{"formula": "4-layer stack of H-MoTe2 in AbA BaB AcA CaC stacking", "case": "stacking listed bottom to top, anions in uppercase", "xc": "rev-vdW-DF2 with spin-orbit coupling", "remark": "not checked against measurements", "calculated band-gap energy [eV]": 0.78}
{"formula": "the reaction CH3C(CH3)NH* → CH3C(CH3)N* + H* on Si-terminated TaSi2(10-12)", "xc": "harmonic transition-state theory on optB88-vdW//rev-vdW-DF2", "remark": "the same calculation in rev-vdW-DF2 missed its lab check on barriers; the surface itself rearranges", "lg(k_fwd/s⁻¹) at 200 °C": 4.8, "lg(k_fwd/s⁻¹) at 300 °C": 6.4, "lg(k_fwd/s⁻¹) at 400 °C": 7.5, "base-10 logarithm of the per-site reverse rate constant in s⁻¹ at 300 °C and unit coverages": 1.2, "reactive sticking coefficient at 300 °C (log10)": 0.0}
{"formula": "bare Si0.5Ge0.5(100) in the p(2×2) buckled-dimer reconstruction", "case": "reaction Ge2H6 → GeH3* + GeH3*, 1.22 nm² supercell", "xc": "HSE06-D3(BJ)//r2SCAN+rVV10", "remark": "not checked against measurements; one random arrangement of the alloy", "ΔE_r for forming the adsorbed products from the non-interacting reactants [eV]": -2.38}
{"formula": "amorphous Al2O3 with 7.2 OH per nm²", "case": "phenylphosphonic acid adsorbed, 1.11 nm² cell", "xc": "optB88-vdW//r2SCAN+rVV10", "remark": "not checked against measurements; includes a surface proton's move; one patch of a glass that a learned potential made; the slab has a lower form", "molecular adsorption energy (negative if bound) [eV]": -2.46}
{"formula": "Zr (hcp) bicrystal with a (10-11) symmetric tilt boundary, rotation axis [1-210]", "xc": "DFT-PBEsol", "remark": "the same calculation in r2SCAN missed its lab check; sensitive to the k-points", "γ_GB [J/m²]": 0.091}
{"formula": "missing oxygen atom in amorphous In-Ga-Zn oxide with In, Ga and Zn in the atomic ratio 1:4:1", "case": "174-atom model no. 4", "xc": "HISS", "remark": "a learned potential made the glass; not checked against measurements", "depth of the thermodynamic transition level ε(+2/0) below the CBM, using the most stable site for each charge [eV]": 0.56}
{"formula": "the gas-phase reaction TeEt2 + NH3 → TeEt(NH2) + C2H6", "xc": "PBE0-D3(BJ)", "transition-state imaginary wavenumber (magnitude) [1/cm]": 1809, "R_TS(N-H) for bond breaking [angstrom]": 1.290, "R_TS(Te-C) for bond breaking [angstrom]": 2.756, "d_TS(C-H), forming bond [angstrom]": 1.386, "d_TS(Te-N), forming bond [angstrom]": 2.269}
{"formula": "a-In–Ga–Zn–O with cation ratio In:Ga:Zn = 1:3:6", "case": "Ga atom (bonded to 4 O; 2.98 Å from the defect) at an O vacancy holding two H (charge +2; as one H on metal and a hydroxyl; the missing O was bonded to 1 Ga and 3 Zn; nearest metals Ga at 1.8 Å, Zn at 2.1 Å, Zn at 2.3 Å, Zn at 2.8 Å and Zn at 3.3 Å)", "xc": "DFT-r2SCAN", "remark": "not checked against measurements; a learned potential made the glass; the structure isn't a minimum in HSE06; without the cell's charged background, about 0.2 eV higher per unit of positive charge; with the core hole its sign may differ", "ΔE_B(Ga 1s, initial state) with respect to the pristine-film Ga average [eV]": -0.27, "Ga 1s BE shift (initial state only, same atom, defective minus pristine) [eV]": 0.04}
{"formula": "reaction Ti(NH3)CpCl2* → Ti(HCl)(NH2)CpCl* on N/Ti-terminated TiN(100)", "xc": "RPBE//rev-vdW-DF2", "remark": "this method puts whole depositions too far uphill; close to its periodic image, so may depend on the cell's size", "energy of reaction with all species adsorbed separately [eV]": 1.75}
{"formula": "3C-SiC (F-43m) with Al on 0.926% of the C sites (4.5×10²⁰ cm⁻³)", "case": "periodic array of neutral dopants, at the undoped r2SCAN lattice, no spin-orbit coupling", "xc": "TASK on r2SCAN geometries", "remark": "not checked against measurements", "calculated undoped host band gap [eV]": 1.990}
{"formula": "bixbyite In2O3", "sg": "Ia-3", "case": "interstitial Au", "xc": "DD-RSH-CAM + a hydrogenic model with r2SCAN's band mass", "remark": "a lower state may be missing; spin-orbit coupling matters here, and is left out; less sure for a partly filled d or f shell; the host's gap may be too wide; this method missed its lab check", "(+/0) thermodynamic transition level above the valence band edge [eV]": 3.65, "(+/0) thermodynamic transition level below the conduction band edge [eV]": 0.03}
{"formula": "gaseous P(SH)", "case": "name: (sulfanyl)phosphorus", "xc": "binary-encounter-Bethe (BEB) theory on Hartree-Fock orbitals with an ωB97M-V threshold", "remark": "not checked against measurements; a ground state's spin is unsure", "ionization rate constant K_iz for Maxwellian electrons at T_e = 2 eV [m³/s]": 4.1e-16, "ionization rate constant K_iz for Maxwellian electrons at T_e = 3 eV [m³/s]": 2.7e-15, "ionization rate constant K_iz for Maxwellian electrons at T_e = 5 eV [m³/s]": 1.5e-14, "ionization rate constant K_iz for Maxwellian electrons at T_e = 10 eV [m³/s]": 6.6e-14}